DFT results

Q: What does PET-OMat-S (machine-learned potential) give for CoNi4Si10 (space group Immm) (-1.2% biaxial strain in the (001) plane)?
A: The volume is 13.0 Å³ per atom.

Q: What does SevenNet-l3i5 (machine-learned potential) give for ScYO3 (space group P3m1) (remark: without LO-TO splitting)?
A: The highest phonon wavenumber at q = 0 (without LO–TO splitting) is 541 cm-1.

Task: estimate the EAM (force field) result for Co2AgCu (space group R3m).
Answer: Hill shear modulus 41.81 GPa, polycrystalline Young's modulus (Hill) 113.9 GPa, elastic stiffness constant C11 206.7 GPa, elastic stiffness constant C12 106.8 GPa, elastic stiffness constant C13 93.57 GPa and elastic stiffness constant C33 242.6 GPa

Q: What does DFT (PBEsol) give for Pb3SnSTe3 (space group P4/mmm) ((001) biaxial strain, ε = -0.5%)?
A: The volume is 30.7 Å³ per atom.

Task: estimate the DFT (PBE) result for Fe8Co7Ni (space group P4/mmm) ((001) biaxial strain, ε = -1%).
Answer: length of lattice vector a 2.819 Å, lattice parameter c 23.03 Å, volumetric mass density 8.328 g/cm^3, average nearest-neighbor distance 2.456 Å, shortest Co–neighbor distance in the first coordination shell 2.449 Å and first-shell Co bond distance (max.) 2.459 Å

Q: What does DFT (PBE) give for Zr6Co6Ni17 (space group Fm-3m)?
A: The largest atomic spin magnetic moment is 1.150 μB.

Q: What does PBE+D3(BJ) give for Sn3S2Se4 (space group C2/m) (ordered C2/m structure with 33% unlike-atom pairs)?
A: The volume is 24.6 Å³ per atom.

Q: What does HSE06 hybrid DFT give for an isolated sheet of ordered Hf0.5Ti0.5Te2 (remark: doubtful: this k-mesh is coarse for a metal)?
A: The work function Φ is 4.74 eV.

Q: What does TPSS give for ZnSnN2 (space group P3m1)?
A: The volume is 13.9 Å³ per atom.

Q: What does r2SCAN meta-GGA give for alpha-quartz SiO2 (space group P3_221) (remark: doubtful)?
A: The direction-averaged hole mass mh (harmonic mean) is 3.248 m_0.

Task: estimate the HSE06 hybrid DFT result for zinc-blende Si0.5Ge0.5.
Answer: calculated minimum vertical band gap 2.619 eV

Task: estimate the PBE+SOC result for ordered Mg0.5Cd0.5Te (space group P3m1) (ε_biax = +1.5% in the (0001) plane, all other strains zero).
Answer: effective mass of electrons 0.11 m_0